Computed values

Sc3Ni2 [R-3], (10-11) surface, no spin by r2SCAN meta-GGA => E_vac − EF 3.41 eV